First-principles data

Task: estimate the DFT (r2SCAN) result for V4Ir5Ga (P4/mmm).
Answer: logarithmic volume derivative of the magnetic moment 4.58 and modulus of hydrostatic compression 268 GPa

Task: estimate the r2SCAN+rVV10 result for tetragonal Ni$_{5}$AlTe$_{2}$ (I4/mmm).
Answer: logarithmic volume derivative of the magnetic moment 4.51 and modulus of hydrostatic compression 45.5 GPa

Task: estimate the DFT (r2SCAN) result for orthorhombic MnCoB$_{2}$ (Amm2).
Answer: logarithmic volume derivative of the magnetic moment 1.30 and modulus of hydrostatic compression 233 GPa

Q: What does DFT (r2SCAN) give for tetragonal Ni$_{6}$AlGe (P4/mmm)?
A: The logarithmic volume derivative of the magnetic moment is 1.28 and the modulus of hydrostatic compression is 208 GPa.

Task: estimate the DFT (r2SCAN) result for orthorhombic Mn$_{2}$PdAu$_{3}$ (Cmmm).
Answer: logarithmic volume derivative of the magnetic moment 0.31 and modulus of hydrostatic compression 135 GPa

Task: estimate the r2SCAN+U result for rhombohedral Mn$_{2}$Fe$_{3}$Nb(PO$_{4}$)$_{6}$ (R3).
Answer: logarithmic volume derivative of the magnetic moment 0.07 and modulus of hydrostatic compression 132 GPa

Task: estimate the DFT (r2SCAN) result for Ni9Al2As (P4/mmm).
Answer: logarithmic volume derivative of the magnetic moment 2.13 and modulus of hydrostatic compression 203 GPa

Q: What does r2SCAN+U give for monoclinic Sr$_{3}$CoFe$_{2}$O$_{9}$ (C2/m)?
A: The logarithmic volume derivative of the magnetic moment is 0.27 and the modulus of hydrostatic compression is 149 GPa.